HSE06 run on MgCd2SeSTe (space group Cm) (remark: doubtful: it includes the strain energy of another functional's geometry) finished: energy of mixing from MgCd2S2Te and MgCd2Se2Te in the Imm2 structure = 1.324 meV/atom
HSE06 run on PbZn3Se3Te (space group Pmm2) finished: calculated smallest direct gap = 1.821 eV
r²SCAN run on Ca3SrTa2O9 (space group P6_3/m) finished: formation energy = -3.29 eV/atom
rVV10 run on Sn2CdO2Cl2 (space group C2/m) finished: formation energy = -1.38 eV/atom
r2SCAN+rVV10 run on Ir4NiAu (space group P4/mmm) finished: density of states within about 0.2 eV of the Fermi level = 0.988 states/eV per atom
rVV10 run on BaSr2Tl3S3Cl3 (space group Cm) finished: longitudinal speed of sound in a polycrystal = 2.865 km/s, transverse speed of sound in a polycrystal = 1.505 km/s, elastic Debye temperature = 158.3 K
LDA run on K2HfTaO6 (space group Fm-3m) finished: formation energy = -2.96 eV/atom
GW (G0W0 from r2SCAN) run on Cs2LiBiBr6 (space group Fm-3m) finished: calculated band gap = 4.76 eV